BaRu4Sb12 (space group Im-3)
functional: r2SCAN
theoretical band gap: 0.0 eV
lab value: band gap = 0 eV (filled skutterudite, a metal, no gap)

Mg1 Se3 Th1 (space group Pnma)
functional: HSE06
theoretical band gap: 2.4 eV

Al2 C1 N2 Si1 (space group P6_3mc)
functional: HSE06
theoretical band gap: 4.5 eV

Br2 Pd1 Rh1 Se2 (space group C2/m)
functional: r²SCAN+rVV10
theoretical band gap: 0.2 eV

Na2 S3 Ti1 (space group C2/m)
functional: DD-r²SCANH
theoretical band gap: 2.2 eV

Ge1 Pb1 Te2 (space group Cm)
functional: HSE06
theoretical band gap: 1.1 eV

Cl9 Cs3 Hg1 Mn2 (space group R-3m)
functional: r²SCAN+U+rVV10
theoretical band gap: 3.0 eV

Br1 Tl1 (space group F-43m)
functional: HSE06
theoretical band gap: 3.6 eV
lab value: Br1 Tl1 (phase not stated): band gap = 2.66 eV (single crystal, 4.2 K, indirect)

As1 Ce1 Hg1 N1 (space group P4/nmm)
functional: HSE06
theoretical band gap: 0.5 eV

Li2PdPt2O7 (space group C2/m)
functional: r2SCAN
theoretical band gap: 1.2 eV

Fe1 O7 Ru1 Y2 (space group Imma)
functional: r²SCAN+U
theoretical band gap: 0.0 eV

Ni1 S3 Se2 Ta2 (space group Cmcm)
functional: r²SCAN+rVV10
theoretical band gap: 0.0 eV

H5 N1 Si1 (space group Cmc2_1)
functional: r²SCAN+D4
theoretical band gap: 4.7 eV

Cs4 F11 Fe2 K3 (space group I4/mmm)
functional: r²SCAN+U
theoretical band gap: 3.0 eV

Lu6WO12 (space group R-3)
functional: PBE
theoretical band gap: 2.8 eV

Lu1 Na1 Te2 (space group R-3m)
functional: HSE06 with spin-orbit coupling
theoretical band gap: 1.5 eV

Li2 Mg1 S2 (space group P-3m1)
functional: HSE06
theoretical band gap: 4.6 eV

Th(SeO3)2 (space group Pnnm)
functional: HSE06
theoretical band gap: 6.0 eV

Cr2 Li2 O7 (space group C2)
functional: r²SCAN+rVV10
theoretical band gap: 2.7 eV

CrVO4-type AlPO4
functional: DD-r²SCANH
theoretical band gap: 9.6 eV
lab value: AlPO4 (phase not stated): optical gap = 8.1 eV

Ba2AuCl2F3 (space group Cmme)
functional: HSE06
theoretical band gap: 3.5 eV

Li2 Mo2 O7 (space group C2)
functional: r2SCAN
theoretical band gap: 4.4 eV

Na1 Se2 Y1 (space group R-3m)
functional: r2SCAN
theoretical band gap: 2.3 eV

Al12 Mg16 Sm1 (space group I-43m)
functional: r2SCAN
remark: 4f levels left out
theoretical band gap: 0.0 eV